We ran PBE+U on Sr₃Ti₄V₂O₁₅ in #1 and found that its total magnetic moment per atom is 0.1 μB/atom. We ran DFT-LDA on GaBN2 in P-62m and found that its effective mass of electrons is 0.36 m_0. When ScB₇P₈ in #44 is calculated with PBE+D3(BJ), the mass density is 2.686 g/cc, the average nearest-neighbour interatomic distance is 1.939 angstrom, the lattice parameter along the a axis is 3.285 angstrom, the lattice parameter b is 23.08 angstrom, the cell length c is 6.007 angstrom and the average nearest-neighbor distance at the 3-coordinate Sc site is 2.224 angstrom. We ran DFT-LDA on Zn₂TiMnO₆ in #123 (remark: not the ground state; doubtful) and found that its near-Fermi-level density of states (DOS, window half-width ≈ 0.2 eV) is 0.164 states/eV per atom and its spin polarization near the Fermi level is 52.39 %. When anatase TiO₂ in #141 is calculated with DFT (PBEsol), the mass density is 3.901 g/cc, the average nearest-neighbour interatomic distance is 1.929 angstrom, the lattice parameter along the a axis is 3.773 angstrom, the cell length c is 9.552 angstrom and the minimum Ti–neighbor distance d_min is 1.929 angstrom. Experiment gives it a density of 3.9 g/cm³ (anatase) and a = 3.78, c = 9.49 Å (anatase). We ran MACE-MPA-0+D3(BJ) (machine-learned potential) on AlBNP in #187 (remark: doubtful: it relaxed to a cell whose proportions differ from the given one's by over 8%) and found that its mean atomic volume is 14 Å³/atom. When CoCl2 in C2/m is calculated with r²SCAN0 (remark: not the ground state), the total magnetic moment per atom is 0.0 μB/atom. When AgSrAs in #131 is calculated with DFT (PBEsol), the effective mass of electrons is 0.16 m_0. When antiperovskite MgCo3C in Pm-3m is calculated with DFT (PBEsol) (remark: doubtful), the near-Fermi-level density of states (DOS, window half-width ≈ 0.2 eV) is 0.737 states/eV per atom and the spin polarization near the Fermi level is -52.47 %. We ran DFT (PBEsol) on GeSi₂ in #8 (remark: doubtful: the gap is so narrow that the bands may be inverted) and found that its effective mass of electrons is 0.24 m_0. We ran HSE06@PBE on Li2O in Fm-3m (+2% biaxial strain in the (111) plane, other dimensions held) and found that its theoretical minimum vertical band gap is 6.843 eV. When Tl₄C₃ in #166 is calculated with PET-OMat-S (machine-learned potential), the bulk modulus is 63 GPa.